{"compound": "Rb8BaLa6HfO16", "space_group": "C2/m", "method": "r2SCAN+rVV10", "mass per unit volume [g cm⁻³]": 5.68, "energy relative to competing phases [meV atom⁻¹]": 35, "cohesive energy (E_coh) [eV/atom]": 5.52}
{"compound": "monoclinic Bi₂Na₆O(100) surface", "space_group": "C2/m", "method": "r2SCAN+rVV10", "E_surf [J/m^2]": 0.3}